First-principles data

1. Hf6InAl [P4/mmm], neutral Al-on-Hf antisite (next to 4 Al and 8 Hf), 32-atom supercell, elemental reference states: r2SCAN meta-GGA E_form -0.28 eV
2. SrPd2SnP [Fmm2]: DFT (PBEsol) cell volume per atom 20.1 Å3/atom
3. RhCu [I41/amd]: r2SCAN meta-GGA cell volume per atom 12.7 Å3/atom
4. La2PdZn [P21/m], neutral La monovacancy (next to 3 Pd and 4 Zn), 32-site supercell: HSE06 hybrid DFT density of states within about 0.4 eV of the Fermi energy 0.749 states/eV per atom
5. La3Pt3P2, (001)-oriented slab, ~8 Å thick, indexed on the ordered crystal's axes, outermost Pt replaced by Ag: r2SCAN meta-GGA work function φ 3.56 eV
6. Cd3HgZn2Te6 [P3m1]: HSE06 hybrid DFT theoretical largest Eg near the Fermi energy 1.175 eV, theoretical gap between the highest occupied and lowest unoccupied levels 1.175 eV
7. Pd (palladium) [Fm-3m], Ti on a lattice site, 1 out of 27: rMS-RPBEl density of states within about 0.4 eV of the Fermi energy 1.392 states/eV per atom
8. NbNi2, (001) film, about 11 Å thick (on the ordered crystal's own axes): DFT (PBEsol) work function φ 4.69 eV
9. Y2ZrSb3 [I4/mmm]: r2SCAN+SOC density of states within about 0.2 eV of the Fermi energy 0.365 states/eV per atom
10. In3Ga3AlSb7 [Cm], Cd atom occupying an In lattice site (site 2 of 3), 1 out of 9: PET-MAD-S 1.6+D3(BJ) (machine-learned potential) energy of substitution 0.35 eV
11. Ti2ZnN [P63/mmc]: r2SCAN meta-GGA density of states within about 0.4 eV of the Fermi energy 0.490 states/eV per atom
12. WP2 (tungsten diphosphide) [C2/m], Sc atom occupying a W lattice site, doped with 8.33% scandium: r2SCAN meta-GGA (remark: doubtful: the average over energy may be far from the value at the Fermi level itself, and can even change the other way) density of states within about 0.4 eV of the Fermi energy 0.300 states/eV per atom
13. Cr7Se8 [C2/m], neutral O interstitial defect, 30-site supercell: DFT (PBEsol) density of states within about 0.4 eV of the Fermi energy 0.629 states/eV per atom, electron spin polarization in an energy window around EF 1.12 %, total magnetization of the cell 6.63 μB, largest local magnetic moment (spin contribution) 3.083 μB
14. MgRh5Zn4 (110) [P4/mmm], t_film = 6.4 Å: HSE06 hybrid DFT theoretical band gap 0.00 eV
15. Rh2ZnIn5 [P42/m], neutral C interstitial, 32-atom cell, from the pure elements: r2SCAN+D3(BJ)-ATM+SOC (remark: doubtful: it includes the strain energy of another functional's geometry) E_form 3.14 eV
16. Li2ZrO3 (lithium zirconium oxide) [Cmmm], (100) facet, t_film = 10.5 Å: DFT (PBEsol) surface energy σ 1.00 J/m^2